First-principles data

DFT-r2SCAN predicts that monoclinic Hf3Si3N8 in C2, No. 5 has an average distance from the Hf site to its 4 nearest neighbors of 2.073 angstrom.

DFT-PBE gives monoclinic Zr6HfGeO16 in C2, No. 5 an average distance from the Hf site to its 4 nearest neighbors of 2.010 angstrom.

DFT-PBEsol predicts that monoclinic HfSi2N4 in P21/m, No. 11 has an average distance from the Hf site to its 4 nearest neighbors of 2.034 angstrom.

DFT-PBEsol gives HfSi2O6 in C2 an average distance from the Hf site to its 4 nearest neighbors of 1.931 angstrom.

DFT-PBEsol predicts that monoclinic Ge2HfN4 in Cc, No. 9 has an average distance from the Hf site to its 4 nearest neighbors of 2.106 angstrom.

DFT-PBEsol predicts that monoclinic HfGe3Si2N8 in Pm, No. 6 has an average distance from the Hf site to its 4 nearest neighbors of 1.991 angstrom.

DFT-PBEsol gives monoclinic HfSi4Ge5 in Cm, No. 8 an average distance from the Hf site to its 4 nearest neighbors of 2.606 angstrom.

DFT-PBEsol gives monoclinic CHf2O6 in C2, No. 5 an average distance from the Hf site to its 4 nearest neighbors of 1.996 angstrom.

DFT-PBE gives SnHfSi2O8 in C2 an average distance from the Hf site to its 4 nearest neighbors of 1.934 angstrom.

DFT-PBEsol predicts that HfGe2SiO8 in C2 has an average distance from the Hf site to its 4 nearest neighbors of 1.936 angstrom.

DFT-PBEsol predicts that monoclinic GeHf2N4 in P21/m, No. 11 has an average distance from the Hf site to its 4 nearest neighbors of 2.053 angstrom.

DFT (LDA) predicts that Ge3Hf3N8 in Pm has an average distance from the Hf site to its 4 nearest neighbors of 2.005 angstrom.